- SrWN3 [P1]: AFQMC on cohesion (with the RPA's size correction) E_coh (AFQMC) 5.71 eV atom⁻¹, correlation share of E_coh 56 %
- scheelite-type BaWO4 [I41/a]: AFQMC on cohesion (with the RPA's size correction) E_coh (AFQMC) 6.442 eV atom⁻¹, correlation share of E_coh 43 %
- Mg3BN3 [P63/mmc]: AFQMC on cohesion (with the RPA's size correction) E_coh (AFQMC) 4.59 eV atom⁻¹, correlation share of E_coh 35 %
- CaBe2P2 [P-3m1, No. 164]: AFQMC on cohesion (with the RPA's size correction) E_coh (AFQMC) 4.05 eV atom⁻¹, correlation share of E_coh 36 %